Calculations on an a-SiO2/largely crystalline HfO2 stack with a dipole layer of NaO_x with r²SCAN with HSE06's opening (remark: a learned potential made the glass) yield a calculated slab band gap of 4.450 eV.